Calculated properties

Compound & Space group & System & Functional & Ionization energy [eV] \\
\hline
SrSc2S4 & Pnma & (101) surface, ending in S over ScS, S and S, from the bulk band edges & r²SCAN & 6.45 \\
CuCd2GaSe4 & I-42m, tetragonal & (110) slab, CuGaSe2 termination above Cd2Se2, from the bulk band edges & r²SCAN+rVV10 & 5.38 \\
Na2BeGeO4 & P2_1/c, monoclinic & (102) slab, NaO termination above Na, from the bulk band edges & r²SCAN & 6.00 \\
BiMnS2Cl & Pnma, orthorhombic & (100) slab, half a layer of S termination above Bi, from the bulk band edges & r²SCAN & 5.32 \\
Cu2Fe2Ge4O13 & P2_1/m, monoclinic & (100) slab, O termination above half a layer of Ge, 2 O, half a layer of Ge, half a layer of Ge and Ge, from the bulk band edges & HSE & 8.55 \\
CuAlTeS & I212121 & (101) surface, ending in Te over Al, from the bulk band edges & r²SCAN & 5.10 \\
Cu2InGaSe4 & I-4, tetragonal & (102) slab, Se termination above Cu2InGaSe2, from the bulk band edges & HSE & 5.64 \\
MnSnF4 & P-1, triclinic & (1-11) slab, F termination above F and F, from the bulk band edges & r²SCAN+U & 6.51 \\
orthorhombic LaRhO3 & - & (010) slab, half a layer of Rh termination above O, from the bulk band edges & HSE & 6.64 \\
La2Cu2O5 & C2/c, monoclinic & (001) slab, Cu termination above CuO2, from the bulk band edges & r²SCAN & 5.17 \\
Be2TeSe & P-4m2, tetragonal & (100) slab, BeSe termination above BeTe, from the bulk band edges & HSE & 5.71 \\
A-site-ordered perovskite LaMn3Cr4O12 & - & (110) slab, 2 O termination above Mn2Cr2O2, from the bulk band edges & r²SCAN+U & 6.23 \\
BaCaSiS4 & P2_1/m, monoclinic & (10-1) slab, Ca termination above 3 S, from the bulk band edges & HSE & 5.17 \\
BaB4O7 & Pnma & (100) surface, ending in 2 O over 2 B, from the bulk band edges & HSE & 7.38 \\
CdZnS2 & Cm & (11-3) surface, ending in CdZnS2 over CdZnS2, from the bulk band edges & HSE & 6.72 \\
Ca2WO5 & C2, monoclinic & (20-1) slab, Ca termination above O, from the bulk band edges & HSE & 6.30 \\